Computed values

gaseous WOF4(AsH3), name: (arsine)tetrafluorooxotungsten | ωB97X-D3(BJ) | smallest ∠(F–W–F): 88 ° | maximum bond angle θ(F-W-F): 157 ° | θ_F-W-O: 101 °